Computed values

W in place of one Nb atom 0.7 Å below the Si-terminated NbSi2(10-12) surface
functional: rev-vdW-DF2
shortest W–Nb distance: 3.12 Å